First-principles data

Au6Bi3In2Sb (Pm, #6) by optB88-vdW (remark: doubtful: it includes the strain energy of another functional's geometry) => mixing energy relative to Au3InBi2 and Au3InSb2 in the Cmcm structure -0.160 meV atom⁻¹